{"formula": "Cu₂ZnGeTeS₃", "sg": "Cm, monoclinic", "xc": "r2SCAN meta-GGA", "maximum directional lattice thermal conductivity at 300 K from the Boltzmann transport equation with r2SCAN [W m⁻¹ K⁻¹]": 7.29}
{"formula": "yttrium aluminum garnet (Y₃Al₅O₁₂)", "xc": "r2SCAN meta-GGA", "maximum directional lattice thermal conductivity at 300 K from the Boltzmann transport equation with r2SCAN [W m⁻¹ K⁻¹]": 9.56}